SnPt5 in #65, neutral vacant Sn site, cell size N_atoms = 36 by HSE03 -> density of states within about 0.4 eV of the Fermi level 0.681 states/eV per atom